Task: estimate the DFT (r2SCAN) result for Ta2Cr in I4/mmm.
Answer: net magnetization 0.1 Bohr magnetons per atom

Task: estimate the DFT (r2SCAN) result for Fe₃Ir in P4/mmm, No. 123.
Answer: net magnetization 2.4 Bohr magnetons per atom

Task: estimate the DFT (r2SCAN) result for Co₃Ni₂Pd₂ in C2/m, No. 12.
Answer: net magnetization 1.1 Bohr magnetons per atom

Q: What does DFT (r2SCAN) give for Zr5NbPd4 in P4/mmm?
A: The net magnetization is 0.0 Bohr magnetons per atom.

Task: estimate the DFT (r2SCAN) result for Y₃RuN in Cmcm, No. 63.
Answer: net magnetization 0.1 Bohr magnetons per atom

Q: What does DFT (r2SCAN) give for CrCoNi14 in Amm2?
A: The net magnetization is 0.9 Bohr magnetons per atom.

Task: estimate the DFT (r2SCAN) result for Sc₂MnGaC in P4/mmm, No. 123.
Answer: net magnetization 0.0 Bohr magnetons per atom

Q: What does r2SCAN+U give for SrPu₃V₄O₁₆ in P-4m2, No. 115?
A: The net magnetization is 0.6 Bohr magnetons per atom.

Q: What does DFT (r2SCAN) give for MoMnNi₁₄ in P4/mmm, No. 123?
A: The net magnetization is 0.7 Bohr magnetons per atom.

Task: estimate the r2SCAN+U result for CsSn₂VF₈ in P-1, No. 2.
Answer: net magnetization 0.2 Bohr magnetons per atom

Q: What does r2SCAN+rVV10 give for Cs₂VTe₃ in Cmcm, No. 63?
A: The net magnetization is 0.0 Bohr magnetons per atom.

Task: estimate the DFT (r2SCAN) result for Y₃Ag₂ in P4/mmm, No. 123.
Answer: net magnetization 0.0 Bohr magnetons per atom